Computed values

1. gamma′-NbCo<sub>3</sub>: DFT-PBE density of states N(E) averaged over approximately E<sub>F</sub> ± 0.2 eV 0.995 states/eV per atom, mean carrier speed at the Fermi energy 2.553 10⁵ m/s, G<sub>H</sub> 131.4 GPa, E<sub>VRH</sub> 333.2 GPa, elastic modulus C<sub>11</sub> 366.6 GPa, elastic modulus C<sub>12</sub> 175.4 GPa